According to r²SCAN+rVV10, the reaction Si-H* + Hf(NEtMe)4 → Si-Hf(NEtMe)3* + HNEtMe (Hf(NEtMe)4 = tetrakis(ethylmethylamido)hafnium) on Si(100)-(2×1) with H-Si-Si-H surface dimers (one H per dimer atom) (1.18 nm² cell) has a final-state (FS) bond length of the new Hf–Si bond of 2.78 Å.